Calculations on the (010) surface of Ba2Sn (Pnma) (8.5 Å film) with LDA yield a work function Φ of 1.74 eV.
Calculations on the (101) facet of CaFe2P2 (I4/mmm) (film 3.6 angstroms in thickness) with r²SCAN (remark: doubtful) yield a work function Φ of 4.64 eV.
With PBEsol, we obtain for the (111) facet of elemental chromium (Im-3m) (film 5.7 angstroms in thickness) (remark: doubtful) a work function Φ of 4.08 eV. As measured, Cr (Im-3m) has a work function of 4.6 eV (clean surface).
Calculations on the (11-20) surface of In2PAs (R-3m) (3.9 Å film) with PBEsol yield a work function Φ of 4.68 eV.
Calculations on the (001) facet of fcc elemental iron (film 7.0 angstroms in thickness) with revPBE (remark: not the ground state) yield a work function Φ of 4.50 eV. Experiment gives Fe (γ, Fm-3m) a work function of 4.31 eV (thermionic).
Calculations on Ga_W in a sheet of ordered W0.5Mo0.5S2 (Ga doping level: 25%) with PBEsol yield a work function Φ of 5.64 eV.
With PBE, we obtain for the (0001) facet of hexagonal Ni3Sn (film 4.2 angstroms in thickness) a work function Φ of 4.49 eV.
Calculations on a 2D form of TNSe (Cmcm) (2-layer-thick film) with PBE+D3(BJ) yield a work function Φ of 4.93 eV.